Calculated properties

crystal  space group  method  permittivity at 633 nm (ε1)  permittivity at 633 nm (ε2)
AgSb$_{2}$TeS$_{3}$  #166  r2SCAN+rVV10  17  6.6
In$_{4}$PdZr$_{5}$  #123  DFT (r2SCAN)  2.8  16